BaSrZnP₂ (Cmc2₁), holes by HSE06+SOC => max. power factor/τ (T = 300 K) 9.1 ×10¹⁰ W/(m K² s), max. power factor/τ (T = 600 K) 25 ×10¹⁰ W/(m K² s), max. power factor/τ (T = 900 K) 40 ×10¹⁰ W/(m K² s)
Aurivillius-phase SrBi2Ta2O9 (Cmc21), holes by r2SCAN+SOC => max. power factor/τ (T = 300 K) 18 ×10¹⁰ W/(m K² s), max. power factor/τ (T = 600 K) 26 ×10¹⁰ W/(m K² s), max. power factor/τ (T = 900 K) 28 ×10¹⁰ W/(m K² s)